Computed values

Crystal; Space group; System; lab value; Functional; Calculated minimum direct band gap [eV]
hexagonal MoWTe₄; P6̄m2; -; -; HSEsol; 1.381
trigonal HfSiO₄ (hafnium orthosilicate); P3̄m1; -; -; HSE06@PBE; 5.465
NaCl-type barium sulphide; -; +2% uniaxial strain along [110]; unstrained BaS (NaCl structure, Fm-3m): smallest direct gap 3.94 eV (2 K, at X); PW91; 2.267
Nowotny–Juza MgLiAs; -; +1.5% uniaxial strain along [001], other dimensions held; -; GW (G0W0 from PBE); 2.422
monoclinic TiHfCl₈; P2; -; -; HSE06; 3.748
tetragonal BaTiO3; P4mm; -2.4% biaxial strain in the (110) plane; unstrained BaTiO3 (tetragonal, P4mm): smallest direct gap 3.05 eV (single crystal, 298 K, from k^2 extrapolation, optical absorption edge); r2SCAN; 2.419
cubic Li₆AsO₅Cl; F4̄3m; +0.75% biaxial strain in the (001) plane; -; PBEsol; 3.755
hexagonal Ge₃Hf₃N₈; P6̄; -2% biaxial strain in the (0001) plane; -; WC; 1.374
monoclinic TaBa₂LaO₆; C2/m; on the lattice of LaPb2TaO6; -; HSE06@PBE; 5.431
InGaAl2N4; I-4; at 10 GPa; -; optB88-vdW; 2.665
rhombohedral GaInAl₂O₆; R3; +2% biaxial strain in the (0001) plane; -; HSE06@PBE; 4.241
orthorhombic TiZrHf₂O₈; Cmmm; -1.2% biaxial strain in the (010) plane; -; PBEsol; 2.691